reaction MoCp2Cl2* → Mo(cyclo[CCHCHCHCH])CpCl2* + H* on Mo(110) precovered with 3.4 C2H5 per nm², cell cross-section 1.75 nm^2 by harmonic transition-state theory on RPBE//rev-vdW-DF2 (remark: an adsorbed state may be short-lived; it may split as it lands; may be too fast, as any rise to the separated fragments isn't counted; further bonds break past the saddle) → log10 of the forward rate constant in s⁻¹ (200 °C) 8.7, log10 of the forward rate constant in s⁻¹ (300 °C) 9.3, log10 of the forward rate constant in s⁻¹ (400 °C) 9.8
4H-silicon carbide, vanadium substituting for silicon next to interstitial carbon, 4H polytype, charge +2, Cs symmetry, local vibrational mode: the 3rd highest of 3 found about its light atoms, mostly of atoms other than the defect's C, in a phonon gap by PBEsol at r²SCAN's lattice (remark: its lab check passed, but had no case like this; further local modes may be missing) → harmonic wavenumber 636 cm-1
reaction Ru(Me-amd)2(CO)2* → Ru(Me-amd)2(CO)* + CO* on Ru(10-15) precovered with 5.9 O per nm², 1.69 nm² cell, Me-amd: N,N'-dimethylacetamidinate by RPBE//rev-vdW-DF2 (remark: the layer rearranges into a higher form than its reference, and a lower one may exist; the search may have missed a lower arrangement of the layer; only an estimate, as no saddle converged; it binds differently on the clean surface) → energy of the transition state less that on the clean surface, both relative to the gas 2.13 eV
tantalum carbide (space group Fm-3m), freestanding 0.64-nm-thick (111)-oriented thin film, 5-atomic-layer slab, Ta termination on both surfaces, 300 K, current ∥ [1-21] by PBEsol on rescaled r²SCAN geometries (remark: not checked against measurements) → ballistic conductance per width (Fermi level shifted by -0.2 eV) 9.73 G₀/nm, ballistic conductance per width (Fermi level shifted by -0.1 eV) 9.87 G₀/nm, ballistic conductance per width (Fermi level shifted by +0.1 eV) 6.47 G₀/nm, ballistic conductance per width (Fermi level shifted by +0.2 eV) 6.06 G₀/nm
amorphous InGaZnO_x (In/Ga/Zn molar ratio 1/1/2), Zn atom (bonded to 4 O; 3.77 Å from the defect) at an O vacancy (charge +2; the missing O was bonded to 1 Ga and 2 Zn; nearest metals Zn at 2.4 Å, Zn at 2.5 Å, Ga at 3.0 Å, Zn at 3.1 Å and Ga at 3.3 Å) by HSE06 on r²SCAN geometries (remark: such values missed their lab check; a learned potential made the glass) → quadrupole coupling C_Q of ⁶⁷Zn -25.0 MHz
amorphous Hf2Si2O5N2, reaction Si-N + HBr → Si-Br + H-N of one molecule with one Si-N bond, at one 1.75 Å bond picked for a low transition state and as typical, with the attacked Si bonded to 2 O and 2 N, and the leaving N to 3 Si at angles of 110° and 120° to the bond by r²SCAN+rVV10 (remark: a learned potential made the glass; other bonds change too) → zero-point correction to the energy of the molecule beside the bond before it reacts (relative to the free gas and the empty glass) 0.09 eV
supported Nb_3 cluster on bare α-Al2O3(0001), putative global minimum, unreacted with the surface by DFT-PBEsol (remark: the same calculation in r2SCAN+rVV10 missed its lab check; a much lower form may have been missed; the program warned about an electronic state; the heaped form may be barely stable, or a saddle) → binding energy per atom against free atoms (positive if bound) 5.24 eV
amorphous SiO2 on amorphous InGaZnO4 (model 2), O vacancy with added H and F (charge +2; 0.9 Å into the amorphous InGaZnO4 from the interface; nearest its centre are F at 1.1 Å, Si at 1.7 Å and O at 1.9 Å) in a stack by PBEsol on HSE06 geometries (remark: atoms' shifts narrowly missed their lab check; one small model of the interface) → initial-state Si 2p binding-energy shift caused by the defect (one atom 3.5 Å from the defect's centre) 0.73 eV, initial-state O 1s binding-energy shift caused by the defect (one atom 3.6 Å from the defect's centre) 0.66 eV, initial-state Zn 2p binding-energy shift caused by the defect (one atom 3.8 Å from the defect's centre) 0.84 eV, initial-state Zn 2p binding-energy shift caused by the defect (one atom 4.3 Å from the defect's centre) 0.78 eV, initial-state O 1s binding-energy shift caused by the defect (one atom 4.3 Å from the defect's centre) 0.62 eV, initial-state In 3d binding-energy shift caused by the defect (one atom 4.4 Å from the defect's centre) 0.76 eV
the reaction Si3H8* → SiH3SiHSiH3* + H* on Co/Si-terminated CoSi(100) precovered with 1.9 (Cp) per nm², 1.56 nm² cell by harmonic transition-state theory on RPBE//rev-vdW-DF2 (remark: an adsorbate has partly split; an adsorbed state may be short-lived; it may split as it lands) → log10 of the forward rate constant in s⁻¹ (200 °C) 11.5, log10 of the forward rate constant in s⁻¹ (300 °C) 11.8, log10 of the forward rate constant in s⁻¹ (400 °C) 12.1
amorphous In-Ga oxide (In:Ga = 2:1), O atom (bonded to 2 In and 1 Ga; 3.72 Å from the defect) at interstitial H (charge -1; as H on metal; nearest metals In at 1.7 Å, Ga at 2.6 Å, In at 2.8 Å, In at 3.0 Å and In at 3.4 Å) by LAK on r²SCAN geometries (remark: such values missed their lab check; a learned potential made the glass; usually not the lowest form at this charge; includes a lasting rearrangement of the glass) → quadrupole coupling C_Q of ¹⁷O 4.35 MHz
Zn(C2H5)2 on Rh(111) with 2.5 Me-amd nm⁻² preadsorbed, 1.57 nm² cell, Me-amd: N,N'-dimethylacetamidinate by rev-vdW-DF2 (remark: this method missed its lab check on clean surfaces; it may split as it lands) → adsorption energy (negative if bound) -0.87 eV
uncoated rutile-phase GeO2(110), ordered monolayer of the carboxylic acid C13H26O2 (R-COOH → RCOO* + H*, R = dodecyl, H* on a surface anion) by r²SCAN+rVV10 on rev-vdW-DF2 geometries (remark: this kind of calculation missed its lab check; sensitive to the slab's thickness; at one density or more, protons moved, so the layer isn't quite the equation's product) → packing density with the lowest energy per molecule (out of 2.8, 3.74 and 4.2) 2.80 molecules/nm²